First-principles data

r2SCAN+rVV10 predicts that Sr4Te3S (P2/c) has an n-type DOS effective mass of 0.86 m0, an effective density of states in the conduction band at 300 K of 2e+19 per cm³, a CB1–CB2 separation of 0.00 eV, a m_h of 0.69 m0, a valence-band density-of-states effective mass of 0.71 m0 and an effective density of states at the valence band edge at 300 K of 1.5e+19 per cm³.
r2SCAN+U gives K2FeF5·H2O (C2/c) an n-type DOS effective mass of 37 m0, an effective density of states in the conduction band at 300 K of 5.8e+21 per cm³, a splitting between the lowest CB and the next like-spin CB of 0.05 eV, a m_h of 35 m0, a valence-band density-of-states effective mass of 17 m0 and an effective density of states at the valence band edge at 300 K of 1.8e+21 per cm³.